Calculated properties

RPBE//rev-vdW-DF2 gives the reaction WO2Cl2(g) + CH3OH(g) → W(s) + CO2(g) + 2 HCl(g) + H2O(g) (remark: this method missed its lab check, putting depositions too far uphill) a ΔE_elec of reaction of 1.72 eV, a reaction free energy at 200 °C with each gas at 1 bar of 0.40 eV, a reaction free energy at 300 °C with each gas at 1 bar of 0.16 eV and a reaction free energy at 400 °C with each gas at 1 bar of -0.08 eV.

optB88-vdW//rev-vdW-DF2 gives the reaction Ti(CH3)2Cp2(g) + Si2H6(g) → TiSi2(s) + 2 CpH(g) + 1/2 C2H4(g) + 2 H2(g) + CH4(g) (remark: this method missed its lab check, putting depositions too far uphill) a ΔE_elec of reaction of 0.01 eV, a reaction free energy at 200 °C with each gas at 1 bar of -2.13 eV, a reaction free energy at 300 °C with each gas at 1 bar of -2.56 eV and a reaction free energy at 400 °C with each gas at 1 bar of -2.98 eV.